Simulation summary

formula	symmetry	case	theory	result
InAl2N3	Imm2	+1% biaxial strain in the (010) plane, other dimensions held	HSE06+BSE	refractive index at 589 nm with excitons 2.435
BiSbV2O8	P2, monoclinic	-	DFT (LDA)	volume 14.5 Å³/atom